First-principles data

| Formula | Space group | System | Theory | Remark | Highest Γ-point phonon frequency [cm^-1] |
|---|---|---|---|---|---|
| Ga₂PAs | C2 | same cell size and shape as In₂PAs | GFN1-xTB (tight binding) | without LO-TO splitting | 254 |